Calculated properties

Task: estimate the r²SCAN ΔSCF on r²SCAN+rVV10 geometries result for a surface Al atom (bonded to 3 O, and to Cl of the adsorbate; 0.2 Å above the adsorbate-free surface's top heavy atom) beside intact adsorbed Cl2 on bare (0001) surface of α-Al₂O₃ (adsorbed at a surface density of 0.73 × 10¹⁴ per cm²) (remark: its lab check passed, but had no case like this; its calibration, in a metal, may not carry over; at best metastable, as a reacted form is lower).
Answer: Al 2p3/2 BE (vs. E_vac of the adsorbate-free surface, one-point calibration to experiment) 78.91 eV